Calculated properties

Calculations on tetragonal barium peroxide(110) (#139) (BaO2-terminated, with BaO2 beneath) with r2SCAN yield an offset of occupied surface levels above the VB edge of 0.24 eV and a mean tensile surface stress (τ11 + τ22)/2 of 1.3 N/m. With r2SCAN, we obtain for monoclinic MgBa2B2S6(20-1) (#12) (S-terminated, with B beneath) an offset of occupied surface levels above the VB edge of 0.75 eV and a mean tensile surface stress (τ11 + τ22)/2 of -0.7 N/m. With r2SCAN, we obtain for the (011) surface of InVO4 (Cmcm) (ending in 2 O over 2 O and V) an offset of occupied surface levels above the VB edge of 0.67 eV and a mean tensile surface stress (τ11 + τ22)/2 of 0.4 N/m. Calculations on monoclinic Ge2SeS(103) (#11) (Se-terminated, with S beneath) with r2SCAN+rVV10 yield an offset of occupied surface levels above the VB edge of 0.19 eV and a mean tensile surface stress (τ11 + τ22)/2 of 0.1 N/m. With r2SCAN, we obtain for the (0001) surface of rhombohedral boron subarsenide (B6As) (#166) (terminated by 3 B, with As beneath) an offset of occupied surface levels above the VB edge of 0.88 eV, a lowest empty surface level below the bottom of the conduction band of 0.32 eV and a mean tensile surface stress (τ11 + τ22)/2 of -2.8 N/m. With r2SCAN+rVV10, we obtain for monoclinic C16H12CoN6S2(110) (#15) (S-terminated, with H and CH2 beneath) an offset of occupied surface levels above the VB edge of 0.17 eV and a mean tensile surface stress (τ11 + τ22)/2 of 0.0 N/m. With r2SCAN, we obtain for orthorhombic AsPO5(001) (#19) (terminated by 2 O, with As beneath) an offset of occupied surface levels above the VB edge of 0.76 eV and a mean tensile surface stress (τ11 + τ22)/2 of -0.4 N/m. With r2SCAN, we obtain for monoclinic Bi2Si2O7(110) (#12) (O-terminated, with O and Bi beneath) an offset of occupied surface levels above the VB edge of 0.18 eV and a mean tensile surface stress (τ11 + τ22)/2 of 1.9 N/m. Calculations on the (001) surface of orthorhombic strontium yttrium silver selenide (SrYAgSe3) (#63) (terminated by half a layer of SrAgSe, with Se beneath) with r2SCAN+rVV10 yield an offset of occupied surface levels above the VB edge of 0.24 eV and a mean tensile surface stress (τ11 + τ22)/2 of 0.0 N/m. Calculations on the (01-12) surface of AuGaO2 (R-3m) (ending in O over AuGa) with r2SCAN yield an offset of occupied surface levels above the VB edge of 0.11 eV and a mean tensile surface stress (τ11 + τ22)/2 of 1.9 N/m. Calculations on the (201) surface of YSc3O6 (Ia-3) (ending in O over ScO, Sc and 4 O) with r2SCAN yield an offset of occupied surface levels above the VB edge of 0.35 eV, a lowest empty surface level below the bottom of the conduction band of 0.54 eV and a mean tensile surface stress (τ11 + τ22)/2 of -0.6 N/m. With r2SCAN, we obtain for orthorhombic NaNpO5C(110) (#31) (Na-terminated, with O beneath) an offset of occupied surface levels above the VB edge of 0.44 eV, a lowest empty surface level below the bottom of the conduction band of 0.14 eV and a mean tensile surface stress (τ11 + τ22)/2 of 0.3 N/m.